Computed values

PBEsol on HSE06 geometries run on Al2O3 on the cation-terminated In0.5Ga0.5As(001) surface, Ga dangling bond (backed by two As and one O) (charge +1; 0.8 Å into the In0.5Ga0.5As from the interface; nearest its centre are Ga at 0.0 Å, O at 1.8 Å and As at 2.4 Å) in a stack (remark: atoms' shifts narrowly missed their lab check; one small model of the interface; the alloy is an ordered stand-in) finished: defect-induced initial-state Ga 2p CLS of a single atom at 0.0 Å from the centre of the defect = 1.15 eV, defect-induced initial-state O 1s CLS of a single atom at 1.8 Å from the centre of the defect = 0.64 eV, defect-induced initial-state As 3d CLS of a single atom at 2.4 Å from the centre of the defect = 0.46 eV, defect-induced initial-state As 3d CLS of a single atom at 2.5 Å from the centre of the defect = 0.52 eV, defect-induced initial-state Al 2p CLS of a single atom at 3.3 Å from the centre of the defect = 0.32 eV, defect-induced initial-state In 3d CLS of a single atom at 3.5 Å from the centre of the defect = 0.27 eV
r2SCAN run on In-Ga-O in the amorphous phase (In:Ga at. ratio 2:1), O atom (bonded to 4 In at 2.09 to 2.29 Å), pristine, quenched model 7 (remark: such values missed their lab check; a learned potential made the glass) finished: nuclear quadrupole coupling constant C_Q of ¹⁷O = 2.82 MHz, asymmetry parameter η of the electric field gradient tensor = 0.88
r²SCAN+rVV10 run on short-circuited RuO2(100)/Hf0.5Zr0.5O2(001)/RuO2(100) capacitor with a polar Pca2_1 film and O-terminated electrodes, 8 cation planes thick, ordered alloy, rutile RuO2 strained to fit the film, abrupt single-domain model, polarization counted from cubic fluorite, with 1/2 H added for each outermost cation at its top interface, polarized toward the top interface (remark: not checked against measurements; an electrode reconstructed; sensitive to spin) finished: D-field in the middle of the film = 35.3 μC/cm2
RPBE on rescaled rev-vdW-DF2 geometries run on Ga at one N site 2.4 Å deep in the N-terminated ε-TaN(10-11) slab (remark: the same calculation in rev-vdW-DF2 missed its lab check on pure metals) finished: N→Ga substitution energy, Ga from gaseous GaH3 minus 3/2 H2, N to gaseous NH3 minus 3/2 H2 = 4.63 eV, ΔE_seg (this site minus the equivalent site at 4.8 Å depth) = -0.75 eV